DFT-LDA predicts that rhombohedral Al3VZr2 (space group R-3m) (ferromagnetic (10-10) planes stacked antiferromagnetically) has a net spin moment of 0.0 μB/atom. HSE06 hybrid DFT predicts that monoclinic ordered Hg0.5Zn0.5Te (space group Pm) has a calculated energy band gap of 0.9 eV.